Computed values

- Tl3AsSeS2 (Cm): r²SCAN (remark: doubtful: the cell and its end members may not have kept one structure) energy of mixing from Tl3AsSe3 and Tl3AsS3 in the R3m structure 1.901 meV/atom